Simulation summary

GaSc2YC (space group P4/mmm, #123) by r2SCAN → L* (CIELAB colour) 76, CIE 1976 a* coordinate -2, CIELAB b* -3, CIELAB chroma 3
CuBaP (space group P6_3/mmc, #194) by r2SCAN → L* (CIELAB colour) 70, CIE 1976 a* coordinate 2, CIELAB b* 6, CIELAB chroma 7
YLaTe2 (space group R3m, #160) by r2SCAN+rVV10 → L* (CIELAB colour) 50, CIE 1976 a* coordinate 21, CIELAB b* -3, CIELAB chroma 21
pyrite-type osmium ditelluride by r2SCAN → L* (CIELAB colour) 74, CIE 1976 a* coordinate -1, CIELAB b* 0.00, CIELAB chroma 1
La3Ni2P2N3 (space group I4/mmm) by r2SCAN → L* (CIELAB colour) 62, CIE 1976 a* coordinate 2, CIELAB b* -2, CIELAB chroma 3
AlHo (space group Pbcm, #57) by r2SCAN → L* (CIELAB colour) 79, CIE 1976 a* coordinate 1, CIELAB b* 4, CIELAB chroma 4
ScPdSn (space group P-62m) by r2SCAN → L* (CIELAB colour) 75, CIE 1976 a* coordinate -2, CIELAB b* 5, CIELAB chroma 5
Sn3Zr5N (space group P6_3/mcm, #193) by r2SCAN → L* (CIELAB colour) 74, CIE 1976 a* coordinate 0.00, CIELAB b* 0.00, CIELAB chroma 0.00
Ba3ScIn4 (space group P4/mmm) by r2SCAN → L* (CIELAB colour) 78, CIE 1976 a* coordinate 3, CIELAB b* 6, CIELAB chroma 7
Ir12HfSc3 (space group P4/mmm, #123) by r2SCAN → L* (CIELAB colour) 83, CIE 1976 a* coordinate -6, CIELAB b* 14, CIELAB chroma 15
Sc3Y2S7 (space group C2/m, #12) by r2SCAN → L* (CIELAB colour) 51, CIE 1976 a* coordinate -2, CIELAB b* -9, CIELAB chroma 9
Sc5Pd4Zn (space group P4/mmm) by r2SCAN → L* (CIELAB colour) 70, CIE 1976 a* coordinate 10, CIELAB b* 18, CIELAB chroma 20
AlPdMgSc (space group F-43m, #216) by r2SCAN → L* (CIELAB colour) 75, CIE 1976 a* coordinate 6, CIELAB b* 11, CIELAB chroma 13
SnAuPd4 (space group C2/m, #12) by r2SCAN → L* (CIELAB colour) 81, CIE 1976 a* coordinate 1, CIELAB b* 6, CIELAB chroma 6
AlWVTi (space group F-43m, #216) by r2SCAN → L* (CIELAB colour) 77, CIE 1976 a* coordinate 0.00, CIELAB b* 1, CIELAB chroma 1
zirconium digermanide (ZrGe2) (space group Cmcm, #63) by r2SCAN → L* (CIELAB colour) 79, CIE 1976 a* coordinate 1, CIELAB b* 1, CIELAB chroma 2
PdPtAgIn (space group F-43m) by r2SCAN → L* (CIELAB colour) 80, CIE 1976 a* coordinate 0.00, CIELAB b* 8, CIELAB chroma 8
Pd2SrSiP (space group I4mm, #107) by r2SCAN → L* (CIELAB colour) 73, CIE 1976 a* coordinate 5, CIELAB b* 15, CIELAB chroma 16
Cu5Pt6Rh (space group Immm, #71) by r2SCAN → L* (CIELAB colour) 87, CIE 1976 a* coordinate 0.00, CIELAB b* 5, CIELAB chroma 5
Ga2AgSc5 (space group I4/mcm, #140) by r2SCAN → L* (CIELAB colour) 73, CIE 1976 a* coordinate 7, CIELAB b* 11, CIELAB chroma 14
Pd5InAs (space group P4/mmm) by r2SCAN → L* (CIELAB colour) 85, CIE 1976 a* coordinate -3, CIELAB b* 6, CIELAB chroma 6
FeMo3 (space group Cmmm, #65) by r2SCAN → L* (CIELAB colour) 82, CIE 1976 a* coordinate 2, CIELAB b* 3, CIELAB chroma 3
Ba3Mg2Au4In2 (space group P-3m1) by r2SCAN → L* (CIELAB colour) 84, CIE 1976 a* coordinate -4, CIELAB b* 3, CIELAB chroma 5
Ti6O (space group P-31c, #163) by r2SCAN → L* (CIELAB colour) 80, CIE 1976 a* coordinate -1, CIELAB b* 1, CIELAB chroma 1
Sn11La5 (space group Immm, #71) by r2SCAN → L* (CIELAB colour) 80, CIE 1976 a* coordinate -1, CIELAB b* 1, CIELAB chroma 1
CuRh2Sr (space group R3m, #160) by r2SCAN → L* (CIELAB colour) 78, CIE 1976 a* coordinate 0.00, CIELAB b* -2, CIELAB chroma 2
Sr3Ag2In9 (space group Immm) by r2SCAN → L* (CIELAB colour) 84, CIE 1976 a* coordinate 0.00, CIELAB b* -1, CIELAB chroma 1
Sn3Pd12Ca (space group P4/mmm, #123) by r2SCAN → L* (CIELAB colour) 84, CIE 1976 a* coordinate -3, CIELAB b* 4, CIELAB chroma 5
Al4Ga4La3 (space group Immm, #71) by r2SCAN → L* (CIELAB colour) 79, CIE 1976 a* coordinate 1, CIELAB b* 1, CIELAB chroma 1
Ag6Ga (space group R-3) by r2SCAN → L* (CIELAB colour) 94, CIE 1976 a* coordinate -2, CIELAB b* 13, CIELAB chroma 13
AlNi2ScY (space group Imm2, #44) by r2SCAN → L* (CIELAB colour) 77, CIE 1976 a* coordinate -1, CIELAB b* 1, CIELAB chroma 2
Ir7Y4Ge6 (space group Im-3m, #229) by r2SCAN → L* (CIELAB colour) 77, CIE 1976 a* coordinate -5, CIELAB b* 1, CIELAB chroma 5